{"formula": "amorphous SiO2 with 4.1 OH per nm²", "case": "reaction O-H* + HfCp2Me2 → O-Hf(C5H5)2Me* + CH4 (HfCp2Me2 = bis(cyclopentadienyl)dimethylhafnium) at a full inhibitor layer of acetic acid (bound by AcOH + OH* → C2H3O2* + H2O; 3.4 per nm²), less one molecule per cell,, 1.45 nm² cell, gas at 10 Pa", "xc": "transition-state theory on r2SCAN+rVV10", "remark": "not checked against measurements; one patch of a glass that a learned potential made; the slab has a lower form; with estimated vibrations", "Arrhenius activation energy for reaction from the adsorbed state (250 °C) [eV]": 0.65, "log10(A / s⁻¹) for the reaction from the adsorbed state at 250 °C": 12.2, "log10[k(250 °C)/s⁻¹] for the adsorbed precursor state reacting": 5.9, "lg(k_rev/s⁻¹), T = 250 °C": -7.6, "decadic logarithm of the reaction probability per incident molecule at 250 °C": -5.5}